formula & space group & case & theory & remark & result & measured \\
\hline
ZnS & P3m1, #156 & -3.6% uniaxial strain along [0001], other dimensions held & RPBE & - & directionally averaged hole effective mass (harmonic mean) 0.423 mₑ & unstrained ZnS (phase not stated): hole mass 0.59 m_e \\
TaSi3C2Ge2 & P3m1, #156 & at 4 GPa & PBE & - & cell length a 3.074 angstrom; unit cell dimension c 13.82 angstrom; mass density 6.381 g/cm³; mean nearest-neighbour distance 2.114 angstrom & - \\
ZrSi2O6 & C2, #5 & - & PBEsol & - & mass density 2.881 g/cm³; mean nearest-neighbour distance 1.668 angstrom; cell length a 9.906 angstrom; b 4.895 angstrom; unit cell dimension c 5.791 angstrom; angle β between the conventional lattice vectors a and c 92.37 ° & - \\
ordered Ba0.5Sr0.5ZrO3 & Amm2, #38 & +3% biaxial strain in the (100) plane & PBEsol & - & distance from O to its farthest first-shell neighbor 2.229 angstrom; strain perpendicular to the (100) plane -1.700 % & - \\
Fe3InO6 & R3, #146 & - & revPBE & doubtful & electron effective mass 3.52 mₑ & - \\
Hg2Ca2CTe & P-6, #174 & - & PBE & - & formation energy per atom 0.0 eV atom⁻¹ & - \\
SnO2 & P42/nmc, #137 & - & AM05 & - & computed minimum direct energy gap 1.046 eV & SnO2 (P42/mnm): band gap 3.6 eV (bulk) \\
W4S7Se & P3m1 & +1% biaxial strain in the (0001) plane, other dimensions held & GFN1-xTB (tight binding) & - & directionally averaged hole effective mass (harmonic mean) 0.731 mₑ; total energy per atom referenced to zero strain 2.521 meV/atom; mean biaxial stress (tension positive) 2.312 GPa & - \\